| compound | symmetry | case | theory | remark | result |
|---|---|---|---|---|---|
| ZrNb₂ReS₈ | #156 | +1.6% biaxial strain in (0001), no Poisson relaxation | rVV10 | doubtful | density of states within about 0.4 eV of the Fermi energy 0.557 states/eV per atom |
| CsK3Ag2As2 | Pm | - | PBEsol | - | bulk modulus B 21 GPa |
| Ba₂HfS₂Se₂ | #139 | - | SG4 | - | C33 105.4 GPa; C44 18.98 GPa; isotropic Poisson ratio (VRH) 0.279; polycrystalline longitudinal elastic wave velocity vl 4.144 km s⁻¹; aggregate shear-wave velocity VS 2.293 km s⁻¹; elastic-constant Debye temperature TD 251.3 K |
| HfZrSbP | R3m | - | LAK | - | formation energy per atom -1.02 eV atom⁻¹ |
| Cs₂LiInI₄ | #10 | - | PET-OMat-S+D3(BJ) (machine-learned potential) | - | lowest zone-center optical phonon frequency (negative if imaginary) -92.59 cm⁻¹ |
| Ru₃As₇P₅ | #1 | - | r2SCAN | - | longest P bond length in the first coordination shell 2.464 angstrom |
| Ta2NiSi2 | Immm | - | r2SCAN+rVV10 | - | volume 13.8 Å³ per atom |
| TiIn₃ | #139 | - | PBEsol | - | volume 20.5 Å³ per atom |
| Ge₂As₂Te₅ | #164 | -1.5% axial strain in the [11-20] direction | r2SCAN+rVV10 | without LO-TO splitting | maximum zone-center phonon frequency (no LO-TO splitting) 197 cm⁻¹ |
| LaY₂TiO | #123 | fixed LaY₂ZrO cell | PBEsol | - | density of states within about 0.2 eV of the Fermi energy 1.245 states/eV per atom; electron spin polarization in an energy window around EF -2.71 %; maximum atom-resolved spin moment 0.314 μ_B |
| BaSrW2O8 | I-4 | - | CHGNet 0.3.0 (machine-learned potential) | - | volume 16.4 Å³ per atom |
| BaMgIn₃ | #119 | - | r2SCAN | - | electrical resistivity at 300 K 29.0 μΩ-cm |
| TiSi₄C₅ | #160 | - | PBEsol | - | effective mass of electrons 1.08 m₀ |
| MnFe2Si | Fm-3m | +1.2% shear strain between [110] and [001] | MACE-MPA-0 (machine-learned potential) | - | lowest zone-center optical phonon frequency (negative if imaginary) 194.9 cm⁻¹ |
| InSbSeTe₂ | #12 | - | r2SCAN+D3(BJ) | without LO-TO splitting | maximum zone-center phonon frequency (no LO-TO splitting) 185 cm⁻¹ |
| ScNb2Si | P4/mmm | - | PET-OMat-S (machine-learned potential) | doubtful: the cell is unstable against strain in DFT | C44 50.80 GPa; isotropic Poisson ratio (VRH) 0.322 |
| CsRbLi₂Hg₂Te₄ | #35 | - | r2SCAN+D3(BJ)-ATM | doubtful: it includes the strain energy of another functional's geometry | formation energy per atom -0.88 eV atom⁻¹ |
| Mg3Pd6Ag2Au | C2/m | - | EAM (force field) | doubtful: it relaxed to a cell whose proportions differ from the given one's by over 8% | Voigt–Reuss–Hill shear modulus 29.95 GPa; Young's modulus (Voigt–Reuss–Hill average) 82.60 GPa; highest zone-center phonon frequency of the computed cell 336.2 cm⁻¹; isotropic Poisson ratio (VRH) 0.379; polycrystalline longitudinal elastic wave velocity vl 4.055 km s⁻¹; aggregate shear-wave velocity VS 1.790 km s⁻¹ |
| Zr₂TaNb₅Se₁₂ | #1 | - | vdW-DF-C09 | - | computed energy gap 0.47 eV |
| In₂Ga₂PSbAs₂ | #6 | - | PET-OMat-S (machine-learned potential) | - | volume 27.4 Å³ per atom |
| B2 BaTe | - | under 1.5 GPa pressure | r2SCAN | - | lattice thermal conductivity (κxx + κyy + κzz)/3 at 300 K 2.558 W m⁻¹ K⁻¹; mean κ_lat of the monoisotopic crystal at T = 300 K 2.577 W m⁻¹ K⁻¹ |
| MgPtPdAu | #47 | - | EAM (force field) | doubtful: it relaxed to a cell whose proportions differ from the given one's by over 8% | volume 16.5 Å³ per atom |
| Cu₂SbPS₈ | #5 | - | PBEsol+D3(BJ) | - | computed minimum direct energy gap 0.834 eV |
| Ba4Ag | Pm-3m | - | LDA | - | density of states within about 0.2 eV of the Fermi energy 1.068 states/eV per atom |